Calculated properties

formula; symmetry; functional; crystallographic density D_x [g cm⁻³]; decomposition energy ΔE_d (compound minus competing phases) [meV per atom]; cohesive energy [eV atom⁻¹]; electronic DOS g(E_F) [per eV per atom]
rhombohedral CuSnPTe; R3m, No. 160; r2SCAN+rVV10; 5.57; 110; 3.52; 0.20